Computed values

| Compound | Symmetry | Case | Method | Remark | Result |
|---|---|---|---|---|---|
| beta-Si3N4 | No. 176 | carbon interstitial defect, net spin 0 μB at charge +2 and 1 μB at charge +1 | r2SCAN meta-GGA | - | configuration coordinate displacement ΔQ for the +2/+1 transition 4.14 amu^½ Å; largest atomic displacement between the +2 and +1 charge states 0.55 Å |
| gaseous Ir(C5Me5)(CO)2 | - | name: dicarbonyl(pentamethylcyclopentadienyl)iridium | binary-encounter-Bethe (BEB) theory on Hartree-Fock orbitals with an ωB97M-V threshold | not checked against measurements; Hartree-Fock's electronic state may differ from DFT's | Maxwellian-averaged ionization rate coefficient at an electron temperature of 2 eV 1.3e-15 m³/s; Maxwellian-averaged ionization rate coefficient at an electron temperature of 3 eV 7.8e-15 m³/s; Maxwellian-averaged ionization rate coefficient at an electron temperature of 5 eV 4.3e-14 m³/s; Maxwellian-averaged ionization rate coefficient at an electron temperature of 10 eV 2.2e-13 m³/s |
| alpha-As2Se3 | - | tin incorporated on the arsenic sublattice, on the 4e site with 3 Se neighbours at a mean 2.42 Å | r²SCAN+rVV10 with HSE06 band edges | a charge may not be stable; this method missed its lab check on levels | ZPL (e⁻ capture at q = 0) 1.18 eV; lattice reorganization energy λ (e⁻ capture, initial q = 0) 0.39 eV; mean energy of the phonons coupled to electron capture by a center of charge 0 17 meV; lower bound on the Huang–Rhys factor S for electron capture in charge state 0 23.2; classical ΔEb for nonradiative electron capture at charge 0 0.41 eV; emission linewidth at room temperature for electron capture by the 0 charge state 0.34 eV |
| interstitial Cu in 42% H a-SiC:H | - | charge +1, mean over cells | r2SCAN meta-GGA | not checked against measurements; the glass is a bond-switching model | Em for migration 10 Å away from the lowest-energy site 1.60 eV |
| otherwise H-covered Si(001)-2×1, with its top layer of Ge | - | reaction PHC(CH3)3* → PH2* + CH2C(CH3)2(g) (β-hydride elimination; the group's β H atom goes to the P atom that bore the alkyl) at the two atoms of one dimer (Ge-PHC(CH3)3 and Ge-H), 2.36 nm² cell | transition-state theory on rev-vdW-DF2//r²SCAN+rVV10 | not checked against measurements; a lower path may exist | lg(k/s⁻¹) at 400 °C -2.8; lg(k/s⁻¹) at 600 °C 1.2; lg(k/s⁻¹) at 800 °C 3.7; lg(k/s⁻¹) at 1000 °C 5.4 |
| Mg+Zr co-substituted AlN in the zinc blende structure (cation site fractions: Mg 16.7%, Zr 16.7%) | - | stress-free, one quasi-random Al32Mg8Zr8N48 cell | r2SCAN meta-GGA | not checked against measurements | cell length a 4.528 Å |
| atomic Cl adsorbed on Cu(111) | - | - | rev-vdW-DF2 | this method missed its lab check on binding energies | ΔG_ads (harmonic approximation, 200 °C, 10 Pa) -2.40 eV; ΔG_ads (harmonic approximation, 300 °C, 10 Pa) -2.19 eV; ΔG_ads (harmonic approximation, 400 °C, 10 Pa) -1.99 eV |
| dried a-SiO2 slab with a free OH coverage of 1.4 nm⁻² and strained Si exposed at the surface | - | N atom (in C4H10N; bonded to 2 C, and to Si of the surface) of reacted SiH2(NEt2)2 (split into C4H12NSi (on O) and C4H10N (on Si)), coverage 0.69 per nm² | r²SCAN+rVV10 | one small patch, and a learned potential made the glass; the surface is metastable, as it has a lower form; other products may be lower | minimum N–C bond length 1.46 Å; N-C bond length (max) 1.47 Å; bond length between adsorbate N and surface Si 1.68 Å; height h above the top non-H atom of the adsorbate-free slab 0.1 Å |
| gaseous PtCl2(CO)2 | - | 10 Pa in 100 Pa of N2 | unimolecular rate theory on ωB97M-V//PBE0-D3(BJ) | this method missed its lab check on main-group rates | decadic logarithm of the maximum total rate coefficient for single-step unimolecular decomposition in s⁻¹ at 100 °C -5.8; decadic logarithm of the maximum total rate coefficient for single-step unimolecular decomposition in s⁻¹ at 200 °C -1.7; decadic logarithm of the maximum total rate coefficient for single-step unimolecular decomposition in s⁻¹ at 300 °C 0.8; decadic logarithm of the maximum total rate coefficient for single-step unimolecular decomposition in s⁻¹ at 400 °C 2.4; T(k_tot,upper = 0.01 s⁻¹) for one-step unimolecular decomposition 190 °C |
| initially clean RuAl(110) after adsorption of 8.0 Br atoms per nm² | - | 1.00 nm² cell | r²SCAN+rVV10 | from a provisional projection; r2SCAN+rVV10's magnetism here may be an artefact | avg. ICOHP (Al–Ru back bonds, intact), before modification, surface Al binding 1 added Br -1.89 eV; mean ICOHP per intact Al–Ru back bond in the modified surface, surface Al carrying 1 added Br -1.81 eV |
| AlCl3 adsorbed on the bare (110) facet of W | - | coverage 0.88 per nm², intact | r²SCAN+rVV10 | at best metastable, as a reacted form is lower in r2SCAN+rVV10 | surface deformation energy 0.16 eV; energy cost of distorting the adsorbate from its free geometry to its adsorbed geometry 1.62 eV; adsorbate-surface interaction energy E_int at the adsorbed geometry -4.49 eV; dispersion component of the adsorption energy from the nonlocal correlation functional -0.50 eV; change in zero-point vibrational energy on adsorption 0.01 eV; highest adsorbate harmonic frequency 530 cm^-1 |
| amorphous InGaZnO4 surface at a coverage of 6.9 OH per nm² | - | Al atom (bonded to 3 C, and to O of the surface) of intact adsorbed AlEt3, coverage 0.86 per nm² | HSE06 ΔSCF on r²SCAN+rVV10 geometries | its lab check passed, but had no case like this; one small patch, and a learned potential made the glass; the surface is metastable, as it has a lower form; its calibration, in a metal, may not carry over; at best metastable, as a reacted form is lower | Al 2p3/2 BE (vs. E_vac of the adsorbate-free surface, one-point calibration to experiment) 76.73 eV |
| beta-Ga2O3 | - | gallium monovacancy, charge +2, spin 3/2, on the Ga site with 4 O at a mean 1.84 Å, about C1 symmetry, nucleus: O with 2 Ga at 1.98 to 2.00 Å, with the most spin | r²SCAN on HSE06 geometries | a lower, rearranged state exists; the state is in doubt; the ground state is unsure; in a test radical the isotropic part was over 25% off the all-electron value | ¹⁷O isotropic hyperfine coupling constant -33.7 MHz; anisotropic part b of the ¹⁷O hyperfine interaction (A∥ = a_iso + 2b) -44.3 MHz |
| amorphous Ga-Zn mixed oxide with a molar Ga-to-Zn ratio of 1:5 | - | O atom (bonded to 4 Zn at 1.88 to 2.34 Å), defect-free, quenched sample 2 | HSE06 on r²SCAN geometries | such values missed their lab check; a learned potential made the glass; the sign means little, as η is near 1 | C_Q(¹⁷O) 3.24 MHz |
| h-BN | No. 194 | niobium incorporated on the boron sublattice | DD-RSH-CAM | - | highest stable charge q 2 e; lowest stable charge state q -2 e |
| amorphous In-Zn mixed oxide with a molar In-to-Zn ratio of 2:1 | - | O atom (bonded to 2 In and 1 Zn; 3.29 Å from the defect) at interstitial H (charge -1; as H on metal; nearest metals In at 1.9 Å, In at 2.1 Å, In at 3.6 Å, In at 3.7 Å and In at 3.8 Å) | HSE06 on r²SCAN geometries | such values missed their lab check; a learned potential made the glass; usually not the lowest form at this charge | C_Q(¹⁷O) 5.62 MHz |